{"compound": "MnAg2", "space_group": "C2/m", "method": "SevenNet-0 (machine-learned potential)", "ΔHf [eV atom⁻¹]": 0.16}
{"compound": "K2AlGaS4", "space_group": "C2", "method": "r²SCAN", "Debye temperature from elastic constants [K]": 191.6}
{"compound": "Y3Cd4Al2", "space_group": "C2/m", "method": "r²SCAN", "theoretical density [g/cm³]": 6.094, "mean NN distance [Å]": 2.878, "a-axis length [Å]": 10.93, "b-axis length [Å]": 4.757, "unit cell dimension c [Å]": 8.991, "∠(a, c) of the conventional cell [°]": 116.1}
{"compound": "ScNiAl2", "space_group": "Cmcm", "method": "revTPSS", "volume [Å³ per atom]": 15.6}